Computed values

According to PET-OMAD-S (machine-learned potential), ordered ZnS0.5Te0.5 (R3m) has an elastic constant C44 of 21.07 GPa, a Poisson's ratio (Hill average) of 0.307, a longitudinal speed of sound in a polycrystal of 4.243 km/s, a transverse speed of sound in a polycrystal of 2.239 km/s and an elastic Debye temperature of 260.3 K.

At the PBEsol+D3(BJ) level, KCuH2O2 (C2) shows a formation energy of -1.0 eV/atom.

According to PBE, NiCu2 (I4/mmm) (-0.8% biaxial strain in the (001) plane) (remark: without LO-TO splitting) has a highest zone-center phonon of 243 cm-1.

According to MACE-MPA-0 (machine-learned potential), Ba3ZrSn2O9 (P4/mmm) (remark: without LO-TO splitting) has a highest zone-center phonon of 657 cm-1.